Computed values

HSE06@PBE predicts that orthorhombic CaSrC2O6 (space group #26) ((001)-plane biaxial strain: +2.25%) has a calculated lowest direct bandgap of 6.899 eV.